We ran r²SCAN+rVV10 on ZnMe2 adsorbed on bare Rh(111) (coverage 1.01 per nm², reacted: split into ZnCH3 (on Rh) and CH3 (on Rh), 1 Zn-C bond opened) and found that its shortest Zn(adsorbate)-Rh(surface) bond length is 2.58 Å and its shortest C(adsorbate)-Rh(surface) bond length is 2.23 Å.